Simulation summary

| Compound | Space group | Theory | Result |
|---|---|---|---|
| tetragonal LaAuZn3 | I4mm, tetragonal | DFT (r2SCAN) | smallest zinc–zinc separation d_min 2.53 angstrom; shortest Au–Zn distance 2.57 angstrom; shortest La–Au distance 3.30 angstrom |
| monoclinic KNaMnBr4 | P21/m, monoclinic | r2SCAN+U+rVV10 | shortest Mn–Br distance 2.47 angstrom; shortest Na–Br distance 2.94 angstrom; shortest K–Br distance 3.16 angstrom |